Calculated properties

Within r2SCAN with half a core hole, an O atom (of a hydroxyl; neighbours Ga at 1.97 Å (which has 4 O), Zn at 1.98 Å (4 O); H at 0.979 Å; 0.98 Å from the defect) at interstitial H (charge +1; as a hydroxyl; nearest metals Zn at 2.3 Å, Ga at 2.4 Å, Ga at 2.8 Å, Zn at 3.0 Å and Zn at 3.1 Å) in amorphous Ga-Zn oxide (Ga:Zn = 1:2) (1 eV broadening, energy scale calibrated to ZnO's measured peak) (remark: such values missed their lab check; a learned potential made the glass; includes a lasting rearrangement of the glass) is found to have an onset of the O K-edge absorption (where the cross-section reaches 0.25 Mb) of 534.47 eV, a centroid of the O K-edge absorption (over 528 to 548 eV) of 539.96 eV and a peak energy of the O K-edge absorption (the only peak) of 538.3 eV.